orthorhombic LiMgPO4 (Pnma) was studied in r2SCAN, where its magnetic moment equals 0.00 μB/atom. The (0001) facet of rhombohedral Y6ZrO12 (R-3) was studied in r2SCAN, where its surface energy equals 0.90 J/m2. Within r2SCAN, tetragonal Rh3CuAl4 (P4/mmm) is found to have a formation energy of -0.94 eV/atom. Re2RuZn2P3 (Pmc21) was studied in r²SCAN+rVV10, where its formation energy equals -0.22 eV/atom. Within r²SCAN+rVV10, the (110) facet of zinc-blende AlN is found to have a surface energy of 2.72 J/m2. monoclinic Sr2YAlO5 (P2_1/m) was studied in r2SCAN, where its formation energy equals -3.32 eV/atom. Within r2SCAN, GaTiN2 (P2/m) is found to have a magnetic moment of 0.00 μB/atom. triclinic Cs4MnAs2S8 (P-1) was studied in HSE06, where its magnetic moment equals 0.00 μB/atom. Within r2SCAN, rhombohedral SrIn2ZrN4 (R3m) is found to have a volume of 15.1 Å³/atom. CuGaO (P-3) was studied in r2SCAN, where its density equals 7.49 g/cm³, its energy above competing phases equals 80 meV/atom, its cohesive energy equals 4.32 eV/atom and its states at Fermi level equals 0.14 per eV per atom. Within r2SCAN, cubic V4BS8 (F-43m) is found to have a bulk modulus of 92 GPa. Within a learned potential, on a structure that the potential relaxed and DFT didn't, tetragonal LaMn2Al2 (I4/mmm) is found to have a volume by a learned potential, on a structure that it relaxed and DFT didn't of 21.01 Å³ per atom, a formation energy by a learned potential, on a structure that it relaxed and DFT didn't of -0.189 eV per atom and an energy above rivals by a learned potential, on a structure that it relaxed and DFT didn't of 134 meV per atom.